First-principles data

According to dielectric-dependent range-separated hybrid r2SCAN, CH2 substituting for Se in freestanding monolayer 2H-WSe2 has a lowest-energy charge state for a mid-gap Fermi level of 0.00 e, a most positive stable charge state of 0.00 e and a most negative stable charge state of -1 e.